DFT results

rSCAN gives monoclinic MgO₆TaV in Cm, no. 8 an average volume per atom of 12 Å³/atom.